Simulation summary

BaAgSbSe3 (P21/m) / WC / calculated band gap: 0.65 eV
antiperovskite Co3CuN, neutral missing Cu atom, 35-atom cell / DFT (PBEsol) / mean outward shift of the defect site's first shell of neighbours: 0.009 Å / largest shift of a host atom: 0.013 Å
Ba3LaS4 (P2/c), neutral Ba vacancy (site 2 of 3), 32-atom cell / r2SCAN meta-GGA / density of states within about 0.4 eV of the Fermi level: 0.241 states/eV per atom
WMo3S3Se5 (P1) / r2SCAN+D3(BJ) / calculated widest gap near the Fermi level: 1.005 eV / calculated gap between filled and empty levels: 1.005 eV
Nb2TiVO8 (Imm2), S substituting for O (site 1 of 4), 1 in 24 / DFT (PBEsol) / substitution energy: 4.00 eV
Ga2NAs (Pm), neutral As-on-N antisite defect (site 2 of 3), 24-atom cell / r2SCAN+D3(BJ) / density of states within about 0.4 eV of the Fermi level: 0.067 states/eV per atom
cadmium mercury zinc selenide (Cd2HgZnSe4) (Amm2), Sb-for-Cd substitution, 1 in 8 / optPBE-vdW (remark: doubtful: it includes the strain energy of another functional's geometry) / substitution energy: 1.89 eV
chalcopyrite zinc germanium diarsenide / DFT (PBEsol) / calculated gap between filled and empty levels: 0.158 eV
lutetium palladium platinum silicide (Lu2PdPtSi2) (Pc) / r2SCAN meta-GGA / energy of formation: -1.07 eV/atom
hafnium cobalt nitride (Hf2CoN2) (I4/mmm) / PET-OMat-S (machine-learned potential) / shear modulus (Hill average): 141.5 GPa / Young's modulus (Hill average): 354.2 GPa / elastic constant C11: 435.1 GPa / elastic constant C12: 168.8 GPa / elastic constant C13: 123.9 GPa / elastic constant C33: 437.9 GPa
stannite Cu2CdSnS4 (I-42m), Ge substituting for S, 1 in 16 / r2SCAN+D3(BJ)-ATM / substitution energy: 2.71 eV
Ru-Pt-Al compound Ru2PtAl3 (Cmmm), neutral missing Ru atom, 24-atom cell, from the pure elements / DFT (PBEsol) / defect formation energy: 2.00 eV
Ni2GeO4 (nickel orthogermanate) (I41/amd), Pt-for-Ni substitution, 1 in 8 / SCAN+rVV10 (remark: doubtful: it includes the strain energy of another functional's geometry) / substitution energy: 4.60 eV
CdHgSeTe (P3m1), neutral Cu in an interstitial position, 48-atom cell, from the pure elements / DFT-LDA (remark: doubtful: it includes the strain energy of another functional's geometry) / defect formation energy: 1.41 eV
V-W-Rh-Pt compound VWRhPt (Pmmm), Ni-for-Pt substitution, 1 in 8 / HSE06 hybrid DFT / substitution energy: 1.23 eV
sodium silver thallium sulfide (NaAg2Tl3S6) (C2/m) / r2SCAN meta-GGA / transverse speed of sound in a polycrystal: 1.636 km/s / elastic Debye temperature: 197.3 K
Cs2PdCl4 (caesium tetrachloropalladate(II)) (P4/mmm), Rb-for-Cs substitution, 25% Rb / DFT (PBEsol) (remark: doubtful: the result may have an error that comes from the set-up or the analysis) / calculated widest gap near the Fermi level: 1.759 eV
BaFeO6I (P312), neutral Ba interstitial, 27-atom cell / BLYP+U (remark: not the ground state) / net spin moment of the cell: 13 μB / largest spin moment on one atom: 4.309 μB
Co-Pt-Sn compound CoPt6Sn (P4/mmm), neutral missing Sn atom, 32-atom cell, from the pure elements / SevenNet-l3i5 (machine-learned potential) / defect formation energy: 2.01 eV
lead mercury telluride (Pb7HgTe8) (Pmmm) / r2SCAN meta-GGA / lattice constant a: 4.585 Å / lattice constant b: 6.507 Å / lattice constant c: 18.28 Å
Pt2Se3Te (P2/m), 2D sheet, 2 layers / optB88-vdW / density of states within about 0.2 eV of the Fermi level: 0.216 states/eV per atom
titanium manganese telluride (Ti2MnTe6), neutral missing Te atom (next to 1 Mn and 2 Ti) in a sheet, 27-atom cell / DFT-LDA / work function: 4.88 eV
beryllium zinc telluride (BeZnTe2) (P3m1), neutral Zn-on-Te antisite defect (next to 1 Be and 3 Zn), 36-atom cell / HSE06 hybrid DFT / calculated widest gap near the Fermi level: 0.761 eV / calculated gap between filled and empty levels: 0.646 eV
RbGeVCl6 (P312) / MACE-MPA-0+D3(BJ) (machine-learned potential) (remark: without LO-TO splitting) / top optical phonon: 289 cm-1